DFT results

- AgCuGeS2Te (Cm), -1.5% (010) biaxial strain: PET-MAD-S 1.6 (machine-learned potential) min. optical phonon freq. at Γ (imag. as negative) 33.80 cm-1